| compound | space group | system | method | remark | result | expt. |
|---|---|---|---|---|---|---|
| [Ca(pz)2(GeF6)] (pz = pyrazine) | - | - | r2SCAN-D4 geometry with van der Waals radii | - | free diameter at the neck 4.03 Å | - |
| RbRh2P2 | I4/mmm, no. 139 | - | r2SCAN+rVV10 | - | energy of formation -0.83 eV per atom | - |
| SrBeO2 | I-42d, no. 122 | - | HSE06 hybrid DFT | - | calculated least direct gap 6.55 eV | - |
| TiCu2Si2 | Immm, no. 71 | - | r2SCAN meta-GGA | - | volume 12.9 Å³ per atom | - |
| RbLi3Nb4O8 | P-3m1, no. 164 | (0001) face, different surface termination | r2SCAN meta-GGA | may be polar | surface energy 2.19 J/m² | - |
| ZrPt | Pmma, no. 51 | (011) face | r2SCAN+rVV10 | - | surface energy 1.92 J/m² | - |
| Na3TlI4 | Cmcm | - | r2SCAN+rVV10 | - | density 4.69 g/cm³; energy above competing phases 16 meV/atom; cohesive energy 2.71 eV/atom | - |
| NaCaSb3O9 | R-3 | - | DFT (PBEsol) | - | volume 13.3 Å³ per atom | - |
| LaAlSi | P-6m2, no. 187 | (11-20) face | r2SCAN meta-GGA | - | surface energy 1.15 J/m² | - |
| Rh/Rh(100) (T = 600 K, F = 0.05 ML/s) | - | - | PBE barriers and bonds in kinetic Monte Carlo | - | log10 of the islands per cm² 12.27; seed left bare at 1 ML 9.75 % | - |
| B-type yttria | - | - | r2SCAN meta-GGA | - | energy of formation -3.84 eV per atom | Y2O3 (cubic, Ia-3): formation enthalpy -1905 kJ/mol (298 K) |
| CaLu2Se4 | R-3m | (0001) surface | HSE06, with the vacuum from r2SCAN+rVV10 | - | ionisation energy by HSE06 at the most stable face 7.14 eV; electron affinity by HSE06 4.80 eV | - |